Computed values

gas-phase reaction SnMe(NMe2)3 → SnHMe(NMe2)2 + MeN=CH2 by transition-state theory on ωB97M-V//PBE0-D3(BJ) (remark: not checked against measurements) => log10 of the first-order rate coefficient at the high-pressure limit, in s⁻¹, at 200 °C -13.7, log10 of the first-order rate coefficient at the high-pressure limit, in s⁻¹, at 300 °C -9.0, log10 of the first-order rate coefficient at the high-pressure limit, in s⁻¹, at 400 °C -5.6
gas-phase reaction Hf(NEt2)(OMe)3 → HfH(OMe)3 + EtN=CHMe by transition-state theory on PBE0-D3(BJ) (remark: not checked against measurements; the saddle lies below the separated products) => log10 of the first-order rate coefficient at the high-pressure limit, in s⁻¹, at 200 °C -5.8, log10 of the first-order rate coefficient at the high-pressure limit, in s⁻¹, at 300 °C -2.6, log10 of the first-order rate coefficient at the high-pressure limit, in s⁻¹, at 400 °C -0.2
gas-phase reaction Sn(iPr)4 → SnH(iPr)3 + propene by transition-state theory on CCSD(T)//PBE0-D3(BJ) (remark: not checked against measurements) => log10 of the first-order rate coefficient at the high-pressure limit, in s⁻¹, at 200 °C -21.8, log10 of the first-order rate coefficient at the high-pressure limit, in s⁻¹, at 300 °C -15.6, log10 of the first-order rate coefficient at the high-pressure limit, in s⁻¹, at 400 °C -11.2
gas-phase reaction Zr(NEt2)(OMe)3 → Zr(NHEt)(OMe)3 + C2H4 by transition-state theory on CCSD(T)//PBE0-D3(BJ) (remark: not checked against measurements) => log10 of the first-order rate coefficient at the high-pressure limit, in s⁻¹, at 200 °C -17.1, log10 of the first-order rate coefficient at the high-pressure limit, in s⁻¹, at 300 °C -11.8, log10 of the first-order rate coefficient at the high-pressure limit, in s⁻¹, at 400 °C -8.0
gas-phase reaction GaH2(iPr) → GaH3 + propene by transition-state theory on ωB97M(2)//PBE0-D3(BJ) (remark: not checked against measurements) => log10 of the first-order rate coefficient at the high-pressure limit, in s⁻¹, at 200 °C -2.5, log10 of the first-order rate coefficient at the high-pressure limit, in s⁻¹, at 300 °C 0.2, log10 of the first-order rate coefficient at the high-pressure limit, in s⁻¹, at 400 °C 2.1
gas-phase reaction Nb(OiPr)5 → NbH(OiPr)4 + Me2CO by transition-state theory on r2SCAN-D4//PBE0-D3(BJ) (remark: not checked against measurements; the saddle lies below the separated products) => log10 of the first-order rate coefficient at the high-pressure limit, in s⁻¹, at 200 °C -4.1, log10 of the first-order rate coefficient at the high-pressure limit, in s⁻¹, at 300 °C -1.1, log10 of the first-order rate coefficient at the high-pressure limit, in s⁻¹, at 400 °C 1.0
gas-phase reaction CdEt2 → CdHEt + C2H4 by transition-state theory on ωB97M-V//PBE0-D3(BJ) (remark: not checked against measurements) => log10 of the first-order rate coefficient at the high-pressure limit, in s⁻¹, at 200 °C -10.3, log10 of the first-order rate coefficient at the high-pressure limit, in s⁻¹, at 300 °C -6.2, log10 of the first-order rate coefficient at the high-pressure limit, in s⁻¹, at 400 °C -3.3
gas-phase reaction SiH3(NEt2) → SiH2 + HNEt2 by transition-state theory on CCSD(T)//PBE0-D3(BJ) (remark: not checked against measurements) => log10 of the first-order rate coefficient at the high-pressure limit, in s⁻¹, at 200 °C -17.3, log10 of the first-order rate coefficient at the high-pressure limit, in s⁻¹, at 300 °C -11.9, log10 of the first-order rate coefficient at the high-pressure limit, in s⁻¹, at 400 °C -8.1